Calculated properties

Compound; Symmetry; System; Method; Result
hafnium zirconium sulfide (HfZrS₄); No. 119; -; DFT-PBE; volume 24.1 Å³/atom
niobia; No. 59; -2% strain applied along the [001] axis; DFT-PBEsol; "energy relative to the unstrained cell 4.527 meV/atom; uniaxial stress, positive in tension -5.547 GPa"
cadmium copper oxide (CdCuO₂); No. 160; +1% strain applied along the [0001] axis; DFT (LDA); "density of states within about 0.2 eV of the Fermi level 0.810 states/eV per atom; mean Fermi velocity 1.916 10⁵ m/s; largest spin moment on one atom 0.000 μB"
LiAgH2O2; Pma2; at 6 GPa; DFT-HSE06; calculated smallest direct gap 2.580 eV